Crystal	Case	Functional	Remark	Result
Si(100)-(2×1), with one H on each dimer atom	reaction Si-H* + NiCp2 → Si-Ni(C5H5)* + CpH (NiCp2 = bis(cyclopentadienyl)nickel), 1.18 nm² cell	r2SCAN+rVV10	not checked against measurements	reaction energy from the separated reactants to the adsorbed products 0.01 eV; overall reaction energy, separated reactants to separated products -0.03 eV
amorphous SiO2 film surface with an areal OH density of 4.1/nm²	reaction O-H* + CoCp(CO)2 → O-Co(CO)2* + CpH (CoCp(CO)2 = dicarbonyl(cyclopentadienyl)cobalt) at a full inhibitor layer of bis(dimethylamino)dimethylsilane (bound by SiMe2(NMe2)2 + H* → SiC4H12N* + C2H7N; 2.1 per nm²), 1.45 nm² supercell, gas pressure 10 Pa	transition-state theory on rev-vdW-DF2//r2SCAN+rVV10	not checked against measurements; one patch of a glass that a learned potential made; the slab has a lower form; with estimated vibrations	log10(r_net / s⁻¹) per site at 150 °C, competing reactions neglected -20.6; log10(r_net / s⁻¹) per site at 250 °C, competing reactions neglected -16.8; log10(r_net / s⁻¹) per site at 350 °C, competing reactions neglected -14.1
bare W(110) slab	reaction C9H13O3Si* + H2O → SiPh(OMe)3 + OH* at a full inhibitor layer of trimethoxy(phenyl)silane (bound by SiPh(OMe)3 → SiC9H13O3* + ½ H2; 1.3 per nm²), in-plane cell area 1.48 nm²	rev-vdW-DF2//r2SCAN+rVV10	r2SCAN+rVV10 missed its lab check on layers' densities and losses; a higher saddle may lie on the way; crowded by its periodic images; includes a rearrangement of the surface; some of the layer's molecules broke further as it was packed	activation barrier relative to the adsorbed state 0.84 eV
amorphous Si3N4 with F and NH surface densities of 4.3 and 4.3 nm⁻², respectively	reaction Ru(PhEt)(Et-chd) → Ru(PhEt)* + Et-chd (Ru(PhEt)(Et-chd) = (1-ethyl-1,4-cyclohexadiene)(ethylbenzene)ruthenium), in-plane cell area 1.16 nm²	ωB97M-V//r2SCAN+rVV10	r2SCAN+rVV10 missed its lab check on barriers; a higher saddle may lie on the way; a lower path may exist; an approximate top, which may be no true saddle; its edge-sharing tetrahedra may be unusually reactive; one patch of a glass that a learned potential made; the slab has a lower form	transition-state energy referenced to the reactants at infinite separation 0.98 eV
hydroxylated wurtzite ZnO(0001), with 5.6 bridging OH per nm²	reaction Ru(tmm)(CO)3 → RuC7H6O3* (in which the surface's O-H bond parts; Ru(tmm)(CO)3 = tricarbonyl(trimethylenemethane)ruthenium) at a full inhibitor layer of (dimethylamino)trimethylsilane (bound by SiMe3(NMe2) + H* → SiC3H9* + C2H7N; 2.8 per nm²), less one molecule per cell,, 1.44 nm² cell	rev-vdW-DF2//r2SCAN+rVV10	not checked against measurements; the polar slab has an unscreened field	transition-state energy referenced to the reactants at infinite separation 0.10 eV; activation barrier relative to the adsorbed state 0.77 eV
bare Cu(100)	reaction HfCp(NMe2)3 → Hf(C5H5)(NMe2)2* + NMe2* (HfCp(NMe2)3 = (cyclopentadienyl)tris(dimethylamido)hafnium), 1.01 nm² cell, gas at 10 Pa	transition-state theory on optB88-vdW//r2SCAN+rVV10	r2SCAN+rVV10 missed its lab check on sticking probabilities; crowded by its periodic images	lg(k_rev/s⁻¹), T = 250 °C 2.8
amorphous HfO2 film surface with an areal OH density of 6.7/nm²	reaction O-H* + acetone → O-(acetone·H)*, in-plane cell area 1.19 nm²	ωB97M-V//r2SCAN+rVV10	not checked against measurements; includes a surface proton's move; one patch of a glass that a learned potential made	reaction energy from the separated reactants to the adsorbed products -0.47 eV
Cu2O(100) bearing 5.6 bridging OH per nm², as a model of copper's native oxide, with the product of MoOCl4 reacting at O-H* to give O-MoOCl3* and HCl	reaction MoOCl3* + H2 → MoHCl3(OH)*, 1.43 nm² supercell, gas pressure 10 Pa	transition-state theory on r2SCAN+rVV10	not checked against measurements; the precursor's own reaction is doubtful; the product can fall back, so it assumes a further step that takes 1 s; with estimated vibrations	log10(r_net / s⁻¹) per site at 150 °C, competing reactions neglected -20.2; log10(r_net / s⁻¹) per site at 250 °C, competing reactions neglected -18.5; log10(r_net / s⁻¹) per site at 350 °C, competing reactions neglected -17.5; log10(r_net / s⁻¹) per site at 450 °C, competing reactions neglected -16.7
clean (100) surface of TiN	inhibitor layer of 2,2,6,6-tetramethyl-3,5-heptanedione (enol) (bound by Hthd → C11H19O2* + ½ H2), in-plane cell area 1.78 nm²	RPBE//r2SCAN+rVV10	r2SCAN+rVV10 missed its lab check on layers' densities and losses	saturation density of molecules, until sites are exhausted or further molecules bind over 1.5 eV more weakly than the first 1.7 molecules per nm²
bare TaN(100), cubic phase, distorted	reaction BuSH → SBu* + H* (by S-H scission, with the H going to the surface's N; BuSH = butanethiol), 1.54 nm² supercell, gas pressure 10 Pa	transition-state theory on optB88-vdW//r2SCAN+rVV10	r2SCAN+rVV10 missed its lab check on sticking probabilities; a structure isn't fully relaxed; its electronic state is in doubt; the ideal slab's distortion is peculiar to this cell; with estimated vibrations	log k (base 10, k in s⁻¹) for the surface reaction from the adsorbed state at 250 °C 9.3
wurtzite CoO(0001) with 5.7 bridging OH per nm² (a model of cobalt's native oxide), carrying the product of Ru(dmbd)(CO)3 → Ru(dmbd)(CO)2* + CO	H2 adsorbed, in-plane cell area 1.40 nm²	r2SCAN+rVV10	-	adsorption-induced dipole moment per cell, positive if its positive end points away from the surface 0.00 e Å; zero-point vibrational energy correction to E_ads 0.06 eV; ΔS_ads^harm at 250 °C, 1 bar -78 J/(mol K)
bare Ru(0001)	reaction Ru(tmm)(CO)3 → Ru(tmm)(CO)2* + CO* (Ru(tmm)(CO)3 = tricarbonyl(trimethylenemethane)ruthenium) at a full inhibitor layer of butyl(dimethylamino)dimethylsilane (bound by SiMe2(nBu)(NMe2) → SiC8H20N* + ½ H2; 1.9 per nm²), 1.57 nm² cell	rev-vdW-DF2//r2SCAN+rVV10	not checked against measurements; the inhibitors move aside, over an unknown barrier	reaction energy from the separated reactants to the adsorbed products -2.89 eV